Simulation summary

With HSE06 hybrid DFT, we obtain for a neutral O vacancy (V$_{O}$) (site 3 of 8) in ZrTi$_{2}$GeO$_{8}$ [No. 8] (simulation box of 36 atoms) a calculated largest gap near E$_{F}$ of 2.727 eV and a calculated energy separation between the highest filled and lowest empty states of 2.727 eV.
Calculations on ordered Zr$_{0.6}$Ti$_{0.4}$S$_{2}$ [No. 2] with HSE06+D3(BJ) yield a calculated largest gap near E$_{F}$ of 1.231 eV and a calculated energy separation between the highest filled and lowest empty states of 1.231 eV.